Cd3Zn3S4Se2 (space group P3m1); LDA; volume 22.5 Å³ per atom